Simulation summary

| Compound | Case | Method | Remark | Result |
|---|---|---|---|---|
| a 5-layer stack of InSe in AbbA BccB CaaC BccB AbbA stacking | sites lettered from the bottom, anions in capitals | r2SCAN+rVV10 | not checked against measurements | mean electrostatic potential at layer 5's atoms minus layer 4's (from the bottom) -13.0 mV; electron transfer upward from layer 4 to layer 5 -0.19 ×10¹² cm⁻² |
| 6-layer stack of BN in Ab Bc Ca Bc Ab Bc stacking | stacking notation starts at the bottom, capitals mark anions | r2SCAN+rVV10 | not checked against measurements | mean electrostatic potential at layer 5's atoms minus layer 4's (from the bottom) -123.1 mV; electron transfer upward from layer 4 to layer 5 3.27 ×10¹² cm⁻²; mean electrostatic potential at layer 6's atoms minus layer 5's (from the bottom) 90.3 mV; electron transfer upward from layer 5 to layer 6 -2.99 ×10¹² cm⁻² |